Calculated properties

| Crystal | Space group | System | Theory | Remark | Result |
|---|---|---|---|---|---|
| hydroxylated (101) face of α-cristobalite SiO2 with 4.9 OH nm⁻² present as single silanols | - | band of the Si-O stretch of OH bonded to Si (mixed with the motion of the slab's own bonds; the lower in wavenumber of 2 such; one mode per cell) at the reacting site after the step O-H* + SiMe2(NMe2)2 → O-SiMe(NMe2)2* + CH4, A_cell = 1.6 nm² | rev-vdW-DF2 | such values missed their lab check in r2SCAN+rVV10; the product may have lower forms | harmonic frequency 876 cm-1 |
| 4H-silicon carbide | - | complex formed by scandium on the silicon site and a carbon-on-silicon antisite (ScSi–CSi), 4H polytype, charge 0, Cs symmetry, local vibrational mode: the highest of 4, mainly a stretch of C-C | HSE06 at r²SCAN's lattice | - | harmonic vibrational frequency 1294 cm-1 |
| beta-silicon nitride | P6_3/m, hexagonal | complex formed by titanium on the silicon site and boron on the silicon site (TiSi–BSi), charge -1, Cs symmetry, local vibrational mode: the highest of 3, mostly of atoms other than the defect's B, in a phonon gap | PBEsol at r²SCAN's lattice | its lab check passed, but had no case like this | harmonic vibrational frequency 791 cm-1 |
| hydroxylated monoclinic ZrO2(-111), with 2.3 terminal OH, 2.3 bridging OH and 2.3 H2O per nm² | - | band of the scissor of OH2 bonded to Zr (3 modes per cell), 1.3 nm² cell | PBEsol | such values missed their lab check in r2SCAN+rVV10 | intensity-weighted band center in the harmonic approximation 1604 cm-1 |
| OH/H-terminated Si(100)-(2×1) (one of each per dimer, all OH on the same side of the dimer row) | - | band of the N-C stretch of CH3 bonded to N (mixed with the N-C stretch of CH2 bonded to C and N; skeletal bend at Hf bonded to three N and O; the higher in wavenumber of 2 such; 2 modes per cell) at the reacting site after the step O-H* + Hf(NEtMe)4 → O-Hf(NEtMe)3* + HNEtMe, A_cell = 1.2 nm² | PBEsol | the product may have lower forms | intensity-weighted band center in the harmonic approximation 1157 cm-1 |
| baddeleyite-type hafnium oxide | - | complex formed by an interstitial nitrogen atom and silicon on the hafnium site (N_i–Si_Hf), charge +3, C1 symmetry, local vibrational mode: the 2nd highest of 4 | PBEsol at r²SCAN's lattice | its lab check passed, but had no case like this | harmonic vibrational frequency 868 cm-1 |
| bixbyite In2O3 | Ia-3 | N on O's site next to Si on In's site, charge +3, C1 symmetry, local vibrational mode: the highest of 6, mainly a stretch of O-N | r²SCAN | its lab check passed, but had no case like this | harmonic vibrational frequency 1073 cm-1; harmonic wavenumber after ¹⁴N → ¹⁵N isotopic substitution at the defect N atom 1053 cm-1; ω_harm (¹⁶O→¹⁸O, one O at 1.37 Å from defect N) 1046 cm-1 |
| otherwise clean Ge(001)-(2×1) surface | - | band of the Ge-H stretch of GeH bonded to three Ge (one mode per cell) at the reacting site before the step I* + H* → HI(g) (at facing atoms of two dimer rows (Ge-I and Ge-H)), A_cell = 2.6 nm² | r²SCAN+rVV10 | - | harmonic frequency 2084 cm-1; anharmonic vibrational frequency in the Morse approximation 2003 cm-1; harmonic frequency with H replaced by D 1484 cm-1 |
| surface-hydroxylated α-Al2O3(0001) with bridge-bonded OH at an areal density of 15.3 nm⁻² | - | band of the antisymmetric Mo-F stretch of F bonded to Mo (mixed with the Mo-O stretch of OH bonded to Mo; bend of OH bonded to two Al; the higher in wavenumber of 2 such; one mode per cell) at the reacting site after the step O-MoF5* + H2O → O-MoF4(OH)* + HF (earlier: MoF6 binds at O-H and loses F as HF), A_cell = 1.4 nm² | rev-vdW-DF2 | such values missed their lab check in r2SCAN+rVV10; the product may have lower forms; less sure, as it couples to atoms that were held | harmonic frequency 651 cm-1 |
| pristine Ru(0001) slab | - | band of the symmetric Ru-O stretch of O bonded to three Ru (2 modes per cell) at the reacting site after the step O2 → O* + O* (O2 dissociates at its O-O bond), A_cell = 1.0 nm² | rev-vdW-DF2 | such values missed their lab check in r2SCAN+rVV10; the product may have lower forms | intensity-weighted band center in the harmonic approximation 534 cm-1 |
| rutile germanium dioxide | - | interstitial hydrogen atom (H_i), charge +1, Cs symmetry, local vibrational mode: the 3rd highest of 4, a bend or wag of H across its bond to O | r²SCAN | - | harmonic vibrational frequency 954 cm-1; ω_harm (¹⁶O→¹⁸O, one O at 0.99 Å from defect H) 950 cm-1 |
| anatase (titanium dioxide) | - | complex formed by an interstitial hydrogen atom and nitrogen on the oxygen site (H_i–N_O), charge 0, Cs symmetry, local vibrational mode: the highest of 2, mainly a stretch of N-H | PBEsol at r²SCAN's lattice | - | harmonic vibrational frequency 3225 cm-1 |
| rutile tin dioxide | P4_2/mnm, tetragonal | complex formed by an interstitial hydrogen atom and indium on the tin site (H_i–In_Sn), charge 0, C1 symmetry, local vibrational mode: the 2nd highest of 3, a bend or wag of H across its bond to O | RPBE at r²SCAN's lattice | - | harmonic vibrational frequency 1183 cm-1 |
| C | Fd-3m | Al on C's site next to B on C's site, charge 0, C3v symmetry, local vibrational mode: the only one, 2-fold degenerate | r²SCAN | - | harmonic vibrational frequency 1376 cm-1; wavenumber ν̃ in the harmonic approximation from the smaller displacement set of the XC functional comparison 1379 cm-1; mode wavenumber in the harmonic approximation (defect B as B-10 rather than B-11) 1397 cm-1 |
| zinc-blende Si0.5Ge0.5 | - | complex formed by an interstitial oxygen atom and an interstitial hydrogen atom (O_i–H_i), an ordered alloy, charge -1, Cs symmetry, local vibrational mode: the 8th highest of 8, mostly of atoms other than the defect's H and O, in a phonon gap | r²SCAN | its lab check passed, but had no case like this | harmonic vibrational frequency 254 cm-1; harmonic LVM frequency with the defect's ¹⁶O replaced by ¹⁸O 253 cm-1 |
| beta-gallium oxide | C2/m, monoclinic | complex formed by an interstitial hydrogen atom and carbon on the oxygen site (H_i–C_O), charge +1, at a 3-fold site of O, C1 symmetry, local vibrational mode: the 3rd highest of 4, a bend or wag of H across its bond to O | r²SCAN | - | harmonic vibrational frequency 1319 cm-1; harmonic mode frequency ω (80-site supercell, Brillouin zone sampled at one point) 1331 cm-1; harmonic vibrational frequency of the deuterated defect (H → D) 953 cm-1; ω_harm (¹⁶O→¹⁸O, one O at 1.04 Å from defect H) 1317 cm-1 |
| AlN(10-10), with one NH2 on each top Al and one H on each top N | - | band of the antisymmetric N-H stretch of weakly hydrogen-bonded NH2 bonded to Al (4 modes per cell) at the reacting site before the step N-H* + Hf(NMe2)4 → N-Hf(NMe2)3* + HNMe2, 0.9 nm² cell | PBEsol | - | intensity-weighted band center in the harmonic approximation 3467 cm-1 |
| gaseous RhCl(OH)⁺ | - | triplet, cation of: chloro(hydroxo)rhodium | ωB97X-D3(BJ) | - | harmonic normal-mode frequency no. 1 of 6 counted from the lowest 185 cm-1; harmonic normal-mode frequency no. 2 of 6 counted from the lowest 360 cm-1; harmonic normal-mode frequency no. 3 of 6 counted from the lowest 461 cm-1; harmonic normal-mode frequency no. 4 of 6 counted from the lowest 778 cm-1; harmonic normal-mode frequency no. 5 of 6 counted from the lowest 987 cm-1; harmonic normal-mode frequency no. 6 of 6 counted from the lowest 3679 cm-1 |